Simulation summary

luzonite-type In₀.₇₅Ga₀.₂₅As (P4̄3m), (001) biaxial strain, ε = +3% by DFT (PBEsol) → volumetric mass density 5.398 g/cc, average distance from each atom to its closest neighbor 2.563 Å, d_min(Ga–first shell) 2.511 Å, largest Ga–ligand distance in the first coordination shell 2.511 Å, strain perpendicular to the (001) plane -3.406 %